Calculated properties

PBEsol run on Si0.5Ge0.5(100), dimers OH-terminated on Si and H-terminated on Ge, alternating sides along the row, band of the O-H stretch of OH bonded to Si (3 modes per cell) at the reacting site before the step O-H* + SiMe3(NMe2) → O-SiMe3* + HNMe2, cell area 1.2 nm² (remark: not checked against measurements; one random arrangement of the alloy; rough, from few k-points) finished: IIR per cell (in-plane, x + y) = 220 km/mol
r²SCAN+rVV10 run on hydroxylated α-cristobalite SiO2(101) (single silanols, 4.9 OH/nm²), band of the Si-O stretch of OH bonded to Hf and Si (one mode per cell) at the reacting site before the step O-HfI3* + NH3 → O-HfI2(NH2)* + HI (earlier: HfI4 binds at O-H and loses I as HI), cell area 1.6 nm² (remark: not checked against measurements; less sure, as it couples to atoms that were held) finished: infrared intensity per cell for polarization perpendicular to the surface = 49 km/mol
PBEsol run on β-Si3N4(0001) surface terminated with 6.0 NH2 and 6.0 NH per nm², band of the rock of NH2 bonded to Si (4 modes per cell) at the reacting site before the step Ru(chd)(CO)3 → Ru(chd)(CO)2* + CO (chd = 1,3-cyclohexadiene), cell area 1.5 nm² (remark: not checked against measurements; less sure, as it couples to atoms that were held; rough, from few k-points) finished: IIR per cell (in-plane, x + y) = 660 km/mol
rev-vdW-DF2 run on OH-terminated amorphous InGaZnO4 (6.9 OH nm⁻²), band of the wag of SiH2 bonded to two O (mixed with the Si-O stretch of OH bonded to Si; one mode per cell) at the reacting site after the step O-SiH3* + H2O → O-SiH2(OH)* + H2 (earlier: SiH3(NiPr2) binds at O-H and loses NiPr2 as HNiPr2), cell area 1.2 nm² (remark: not checked against measurements; one small patch, and a learned potential made the glass; the product may have lower forms) finished: infrared intensity per cell for polarization perpendicular to the surface = 0.0 km/mol
r²SCAN+rVV10 run on bare W(110), band of the wag of CH2 bonded to C and S (mixed with the rock of CH3 bonded to C; one mode per cell) at the reacting site after the step EtSH → SEt* + H* (EtSH dissociates at a bond to H), 1.1 nm² cell (remark: not checked against measurements; the product may have lower forms) finished: infrared intensity per cell for polarization perpendicular to the surface = 10 km/mol
PBEsol run on Rh(111) with no preadsorbed species, band of the symmetric Rh-C stretch of CH3 bonded to three Rh (one mode per cell) at the reacting site after the step InMe3 → InMe2* + Me*, cell area 1.0 nm² (remark: not checked against measurements; the product may have lower forms) finished: infrared intensity per cell for polarization perpendicular to the surface = 0.1 km/mol
PBEsol run on Mo(110) with no preadsorbed species, band of the C-H stretch of CH2 bonded to two Mo and O (the lower in wavenumber of 2 such; one mode per cell) at the reacting site after the step OMe* → H2C=O* + H* (earlier: OMe is adsorbed alone), cell area 1.1 nm² (remark: not checked against measurements; the product may have lower forms) finished: infrared intensity per cell for polarization perpendicular to the surface = 0.2 km/mol
PBEsol run on clean Si(001)-2×1, band of the Si-H stretch of SiH bonded to Ge and two Si (one mode per cell) at the reacting site after the step Ge2H6(g) → Ge2H5* + H* (at the two atoms of one dimer (bare Si and bare Ge)), 2.4 nm² cell (remark: not checked against measurements; the product may have lower forms; rough, from few k-points) finished: IIR per cell (in-plane, x + y) = 14 km/mol
r²SCAN+rVV10 run on Ru(0001) with no preadsorbed species, band of the symmetric Ru-C stretch of CH3 bonded to three Ru (one mode per cell) at the reacting site after the step GaMe3 → GaMe2* + Me*, cell area 1.0 nm² (remark: not checked against measurements; the product may have lower forms) finished: infrared intensity per cell for polarization perpendicular to the surface = 0.2 km/mol
rev-vdW-DF2 run on bare GaN(10-10), band of the torsion of CH3 bonded to N (mixed with the skeletal bend at Ga bonded to four N; motion of the slab's own bonds; one mode per cell) at the reacting site after the step SiMe3(NMe2) → SiMe3* + NMe2*, 1.0 nm² cell (remark: not checked against measurements; the product may have lower forms; less sure, as it couples to atoms that were held) finished: infrared intensity per cell for polarization perpendicular to the surface = 0.5 km/mol
rev-vdW-DF2 run on hydroxylated α-Al2O3(0001), with 15.3 bridging OH per nm², band of the O-H stretch of hydrogen-bonded OH bonded to two Al (one mode per cell) at the reacting site after the step O-SiMe3* + Al2Me6 → O-Al2Me5* + SiMe4 (earlier: SiMe3(NMe2) binds at O-H and loses NMe2 as HNMe2), 1.4 nm² cell (remark: not checked against measurements; the product may have lower forms) finished: infrared intensity per cell for polarization perpendicular to the surface = 180 km/mol
PBEsol run on hydroxylated m-HfO2(-111) with 2.3 terminal and 2.3 bridging OH groups per nm², band of the Si-O stretch of O bonded to Hf and Si (one mode per cell) at the reacting site after the step O-H* + SiH3(NSi2H6) → O-SiH3* + disilazane, cell area 1.3 nm² (remark: not checked against measurements; the product may have lower forms) finished: infrared intensity per cell for polarization perpendicular to the surface = 7.0 km/mol
PBEsol run on clean GaAs(110), band of the torsion of CH3 bonded to N (one mode per cell) at the reacting site after the step SiMe3(NMe2) → SiMe3* + NMe2*, cell area 1.4 nm² (remark: not checked against measurements; the product may have lower forms) finished: infrared intensity per cell for polarization perpendicular to the surface = 0.5 km/mol
PBEsol run on diamond(111), with one H on each top C atom, band of the torsion of CH3 bonded to N (mixed with the skeletal bend at Hf bonded to C and three N; Hf-N stretch of N bonded to two C and Hf; the lower in wavenumber of 2 such; one mode per cell) at the reacting site after the step C-H* + Hf(NMe2)4 → C-Hf(NMe2)3* + HNMe2, 0.9 nm² cell (remark: not checked against measurements; the product may have lower forms; less sure, as it couples to atoms that were held; rough, from few k-points) finished: IIR per cell (in-plane, x + y) = 0.0 km/mol
PBEsol run on bare Ir(111), band of the symmetric N-C stretch of CH3 bonded to N (one mode per cell) at the reacting site after the step SiMe3* → SiMe2* + Me* (earlier: SiMe3(NMe2) dissociates at its bond to NMe2), 1.0 nm² cell (remark: not checked against measurements; the product may have lower forms) finished: infrared intensity per cell for polarization perpendicular to the surface = 2.4 km/mol
r²SCAN+rVV10 run on clean MgO(100), band of the umbrella of CH3 bonded to Si (2 modes per cell) at the reacting site after the step SiMe3(NMe2) → SiMe3* + NMe2*, cell area 1.4 nm² (remark: not checked against measurements; the product may have lower forms) finished: infrared intensity per cell for polarization perpendicular to the surface = 15 km/mol
rev-vdW-DF2 run on hydroxylated bixbyite Y2O3(111), with 3.1 bridging OH per nm², band of the O-H stretch of OH bonded to three Y (2 modes per cell) at the reacting site before the step O-H* + MoO2Cl2 → O-MoO2Cl* + HCl, 1.9 nm² cell (remark: not checked against measurements) finished: infrared intensity per cell for polarization perpendicular to the surface = 19 km/mol